First-principles data

## H2S on (2×2)-reconstructed GaAs(100) with one H per surface As dimer, coverage 0.78 per nm², intact
r2SCAN+rVV10 results
remark: not checked against measurements
adsorption energy, defined as E(adsorbate/surface) − E(surface) − E(free adsorbate): -0.31 eV

## perovskite polymorph of KNbO3, (001) film at +1% biaxial strain, space group Amm2, pseudocubic axes a ≤ b, single domain at 0 K and fixed strain
DFT-LDA results
remark: the same calculation in r2SCAN+rVV10 missed its lab check; functionals disagree over twofold along one direction; the cell is polar, so this may be a frozen ferroelectric's response
lowest principal static dielectric constant: 29.4
intermediate principal static relative permittivity: 43.7
largest principal component of the total (electronic + ionic) static dielectric tensor: 198

## the reaction acac* + O* → CH3C(O)CC(CH3)O* + OH* on Mo(110), acac: acetylacetonate
RPBE//rev-vdW-DF2 results
remark: not checked against measurements
surface reaction energy ΔE, each adsorbate in its own cell: 0.53 eV

## SiOC(CF3)(CHC(CF3)(O)) on Ru(0001)
rev-vdW-DF2 results
adsorbate net charge from Bader charge analysis: -0.51 e
ΔΦ (after minus before adsorption) at one adsorbate per 1.59 nm²: 0.18 eV
highest harmonic wavenumber of the adsorbate: 3044 1/cm

## decomposition of adsorbed CH3C to adsorbed CH3 and adsorbed atomic carbon on N/Ti-terminated TiN(100)
RPBE//rev-vdW-DF2 results
E_TS − E_IS, with the adsorbed reactant as initial state: 1.69 eV

## non-crystalline In–Ga–Zn oxide with [In]:[Ga]:[Zn] = 1:4:1, Ga atom (neighbours O at 1.80, 1.82, 1.83 and 1.94 Å; nearest metal Ga at 3.13 Å; 2.49 Å from the defect) at interstitial H (charge +1; as a hydroxyl; nearest metals Ga at 2.5 Å, Zn at 2.5 Å, In at 3.0 Å, Ga at 3.4 Å and In at 3.4 Å)
r²SCAN results
remark: not checked against measurements; a learned potential made the glass; without the cell's charged background, about 0.2 eV higher per unit of positive charge; with the core hole its sign may differ
initial-state Ga 1s core-level shift (CLS) from the mean Ga binding energy in the defect-free film: -0.16 eV
initial-state Ga 1s core-level binding energy shift relative to the same atom in the defect-free structure: 0.36 eV

## amorphous In-Ga-Zn oxide (In:Ga:Zn = 5:1:3), O atom (bonded to 3 In; to 3 In and 1 Zn without the defect; 2.19 Å from the defect) at an O vacancy (charge +2; the missing O was bonded to 3 In; nearest metals In at 2.1 Å, In at 2.4 Å, In at 2.5 Å, Ga at 3.1 Å and Zn at 3.5 Å)
r²SCAN results
remark: not checked against measurements; a learned potential made the glass; without the cell's charged background, about 0.2 eV higher per unit of positive charge; with the core hole its sign may differ
initial-state O 1s core-level shift (CLS) from the mean O binding energy in the defect-free film: 0.28 eV
initial-state O 1s core-level binding energy shift relative to the same atom in the defect-free structure: 0.65 eV

## cubic diindium trioxide, Ir_In, in its lowest form at each charge
HSE results
remark: not checked against measurements
(+/0) CTL above the VBM: 2.13 eV
pressure coefficient of ε(+1/0) − E_V: -1 meV/GPa
d[E_C − ε(+1/0)]/dP: 38 meV/GPa

## HfO2(-111) (monoclinic, chlorinated surface, 9.2 Cl/nm²), reaction Hf* + 4 Cl* + en(g) → Hf vacancy + HfCl4(en)(g) (en = ethylenediamine) at a top Hf atom (originally bonded to 4 O and 3 Cl), 1.31 nm² cell
rev-vdW-DF2//r2SCAN+rVV10 results
remark: not checked against measurements; includes the strain of a crowded layer; may include a rearrangement of the surface
net reaction energy per atom removed: -1.11 eV

## near-interfacial nitrogen vacancy in the Si4O5N2/Si(001) system, 3.4 Å into the amorphous Si4O5N2 from interface 1, at a site bonded to 3 Si, Fermi level at the VBM of Si, against N2 molecules
HISS results
remark: one site in one model; the defect moves or rebonds away from this site; includes a wider rearrangement of the stack; not checked against measurements
defect formation energy in charge state +1: 2.62 eV

## hafnium(IV) silicate (HfSiO4) (I41/amd, no. 141), V_O, charge -1, spin 1/2, about Cs symmetry, nucleus: Hf with 7 O at 2.14 to 2.76 Å, with the most spin
PBEsol on HSE06 geometries results
remark: this charge is never the stable one
net spin within the atom's Voronoi cell: 0.355 electrons

## antipolar orthorhombic (Pbca) HfO2 with Ba on 3.12% of the cation sites and compensating vacancies on 1.56% of the O sites, clamped to the polar phase's (111) plane at -1% biaxial strain, in its own lowest orientation, one quasi-random Hf31BaO63 cell
HSE06 on r2SCAN+rVV10 geometries results
remark: not checked against measurements
ΔE_HOMO relative to the polar Pca2_1 film, aligned at the anions: -0.09 eV
CBM relative to the polar Pca21 film's CBM, anion-aligned: 0.17 eV

## a-C:H with 36 at.% H (modeled as C96H54), one triplet O2 molecule, at one cell's lowest site, centred 2.17 Å from the nearest atom of the undisturbed glass, closest contact O to H 2.18 Å
r2SCAN+rVV10 results
remark: not checked against measurements; the glass is a bond-switching model; the search can miss sites where the gas takes an electron or reacts
solution energy E_sol (gas-phase reference, negative = bound): -0.06 eV
zero-point energy (ZPE) contribution to the energy of solution: 0.03 eV

## ceria (CeO2) (Fm-3m), N on O's site
DD-RSH-CAM results
remark: this charge state isn't settled
d_NN(N–O) at q = +2: 1.34 Å
distance of the N atom from the lattice site, charge +2: 0.56 Å
d_NN(N–Ce) at q = -1: 2.30 Å
distance of the N atom from the lattice site, charge -1: 0.00 Å

## the gas-phase reaction Mg(OMe)2 → Mg(OMe) + OMe
PBE0-D3(BJ) results
remark: not checked against measurements
BDE_298: 360.8 kJ mol⁻¹
reaction entropy change at 298 K, 1 bar: 150 J/(mol K)

## amorphous InGaZnO4 of low density (5.24 g/cm³), O atom (bonded to 1 In and 2 Ga; 3.28 Å from the defect) at interstitial H (charge -1; as a hydroxyl; nearest metals Ga at 2.5 Å, In at 2.6 Å, In at 2.9 Å, Ga at 2.9 Å and In at 3.0 Å)
r²SCAN results
remark: such values missed their lab check; a learned potential made the glass; metals trap two of the electrons, and in HSE06 such forms are almost never as stable as charge +1; includes a lasting rearrangement of the glass
¹⁷O quadrupolar coupling constant C_Q: 4.96 MHz
EFG asymmetry parameter η: 0.67